crystal & symmetry & case & theory & remark & result \\
\hline
NaNbO3 & Amm2 & -3% uniaxial strain along [010] & PET-OMat-S (machine-learned potential) & - & energy relative to the unstrained structure 6.224 meV atom⁻¹; σ$_{uniaxial}$ (tensile > 0) -5.080 GPa \\
YGaAl$_4$N$_6$ (yttrium gallium aluminum nitride) & P3m1, no. 156 & - & SevenNet-0 (machine-learned potential) & - & mean atomic volume 12.0 Å^3/atom \\
Ag$_2$NiSiO$_4$ & Pc, no. 7 & - & PBE+U & - & formation energy from the elements -1.58 eV atom⁻¹ \\
Hf$_2$SSe$_2$Te & Cm, no. 8 & -2.4% [001] uniaxial strain & PBE+D3(BJ) & - & mean density of states in a window of roughly ±0.4 eV centred on E$_F$ 0.160 states/eV per atom; energy relative to the unstrained structure 4.746 meV atom⁻¹; σ$_{uniaxial}$ (tensile > 0) -2.378 GPa \\
HfWO$_5$ (hafnium tungsten oxide) & Amm2, no. 38 & - & DFT (PBE) & doubtful & mean density of states in a window of roughly ±0.2 eV centred on E$_F$ 0.077 states/eV per atom \\
VCl$_2$I$_2$ & Cmmm, no. 65 & - & rev-vdW-DF2 & - & highest spin moment of any atom 1.117 Bohr magnetons \\
InAlS$_3$ (indium aluminum sulfide) & P6$_3$/mmc, no. 194 & - & DFT (PBEsol) & - & ρ 3.872 g/cm3; average nearest-neighbour interatomic distance 2.415 Å; lattice parameter a 3.937 Å; c-axis lattice parameter 15.21 Å; average S-site bond length (first coordination sphere) 2.340 Å \\
RuCu3Al8 & C222 & +1% biaxial strain in the (010) plane & DFT-LDA & - & mean atomic volume 14.6 Å^3/atom \\
PbSi$_2$C$_3$ & Imm2, no. 44 & +2.4% [010] uniaxial strain & PBEsol+D3(BJ) & - & energy relative to the unstrained structure 7.377 meV atom⁻¹; σ$_{uniaxial}$ (tensile > 0) 7.908 GPa \\
InAlSb2 & P-4m2 & +0.8% uniaxial strain along [001] & DFT (PBEsol) & - & mean lateral strain ε$_{lat}$ -0.270 % \\
NaYC2O6 & C2 & - & DFT (PBE) & - & mean atomic volume 12.5 Å^3/atom \\
Zr$_3$Mo$_3$GaSn intermetallic & R3, no. 146 & - & DFT (PBEsol) & - & lattice parameter a 7.437 Å; c-axis lattice parameter 8.991 Å; ρ 8.676 g/cm3; average nearest-neighbour interatomic distance 2.647 Å; shortest Sn–neighbor distance in the first coordination shell 2.887 Å; first-shell Sn bond distance (max.) 3.005 Å \\
SbBN$_2$ & R3m, no. 160 & - & DFT-LDA & - & mean density of states in a window of roughly ±0.2 eV centred on E$_F$ 0.221 states/eV per atom; mean Fermi velocity ⟨v$_F$⟩ 5.184 10⁵ m/s \\
natisite-type Li$_2$TiGeO$_5$ & - & - & HSE06 hybrid DFT & - & calculated VBM–CBM gap 5.50 eV \\
TaNbC (tantalum niobium carbide) & P3m1, no. 156 & (10$\bar{1}$0) plane strained biaxially by +3% & RPBE & - & mean atomic volume 14.8 Å^3/atom \\
CuZnInSb2 & Pmmm & at 3 GPa & DFT (PBE) & - & mean atomic volume 22.5 Å^3/atom \\
AuGaAl & F-43m & - & r2SCAN meta-GGA & - & calculated VBM–CBM gap 0.00 eV \\
Zr$_3$Ag$_3$Hg$_2$ intermetallic & Pmm2, no. 25 & - & r2SCAN+D3(BJ) & doubtful: it includes the strain energy of another functional's geometry & formation energy from the elements -0.01 eV atom⁻¹ \\
Sn4Ge3C3 & Imm2 & - & DFT (PBEsol) & - & calculated VBM–CBM gap 0.00 eV \\
GaVC2 & P3m1 & +4.5% uniaxial strain along [0001] & SevenNet-l3i5 (machine-learned potential) & - & energy relative to the unstrained structure 6.005 meV atom⁻¹; σ$_{uniaxial}$ (tensile > 0) 3.858 GPa \\
TiReSi (titanium rhenium silicide) & P$\bar{6}$2m, no. 189 & +2% [0001] uniaxial strain & DFT (PBE) & - & lowest optical phonon frequency at Γ (imaginary shown as negative) 142.1 cm⁻¹ \\
Cu$_2$Mn$_2$PAs & P4mm, no. 99 & - & DFT-LDA & - & magnetic moment 0.01 μ_B/atom \\
Sn$_3$Si$_3$C$_4$Ge$_2$ & P3m1, no. 156 & - & r2SCAN+rVV10 & doubtful: the average over energy may be far from the value at the Fermi level itself, and can even change the other way & mean density of states in a window of roughly ±0.4 eV centred on E$_F$ 0.133 states/eV per atom \\
Hf$_2$Ti$_3$N$_5$ (hafnium titanium nitride) & Immm, no. 71 & under biaxial strain of +3% in the (010) plane, other dimensions fixed & DFT (PBEsol) & - & average nearest-neighbour interatomic distance 2.167 Å; shortest Hf–neighbor distance in the first coordination shell 2.175 Å; first-shell Hf bond distance (max.) 2.297 Å \\